Calculated properties

CdTe, tin incorporated on the tellurium sublattice, Δμ_i = 0 for all elements, relative to the elemental phases
functional: rev-vdW-DF2 with HSE06 band edges
remark: not checked against measurements
formation energy with Fermi level in mid gap: 2.63 eV
most stable charge with Fermi level in mid gap: 0.00 e